near-interface V_O–N defect in the m-HfO2(001)/a-SiO2 stack, 0.6 Å from interface 1 on the amorphous SiO2 side | DFT (r2SCAN) (remark: one site in one model; shallow levels aren't counted; the defect moves or rebonds away from this site; includes a wider rearrangement of the stack; a more oxidized form may be more stable; its depth differs with its charge) | lowest-formation-energy charge state at the VBM of monoclinic HfO2: 3 e | stable charge with the Fermi level at the CBM of monoclinic HfO2: -1 e